Ta2Co2AlSb (I-42d, No. 122) / r²SCAN (remark: doubtful) / electron effective mass 1.19 electron masses
GeClF3 (Cmc2_1, No. 36), external pressure of 3 GPa / PBEsol+D3(BJ) / electron effective mass 0.57 electron masses
Ga2AlAsN2 (C222_1, No. 20) / PBEsol / electron effective mass 0.11 electron masses
Na5H4F (R-3m, No. 166), +0.5% (0001) biaxial strain / PBEsol / electron effective mass 0.50 electron masses
Sr3As2O4Te2 (R-3m) / r²SCAN+D3(BJ) / electron effective mass 0.48 electron masses
Al2ZnSnN4 (Pm, No. 6) / LDA / electron effective mass 0.19 electron masses
zinc hexafluorogermanate (P-31c, No. 163) / GLLB-SC / electron effective mass 0.59 electron masses
Cd7STe6 (I-4m2) / PBEsol / electron effective mass 0.06 electron masses
Pb2HfS4 (Pbam, No. 55) / mBEEF / electron effective mass 0.60 electron masses
B7N2P2As3 (Cm, No. 8) / HSE06 / electron effective mass 0.48 electron masses
MgVO3 (Cmcm, No. 63), -3% (010) biaxial strain, out-of-plane dimension fixed / r²SCAN / electron effective mass 2.30 electron masses
C10H6Se2 (P-1, No. 2), lattice fixed to that of C10H6S2 / HSE06+D3 / electron effective mass 1.33 electron masses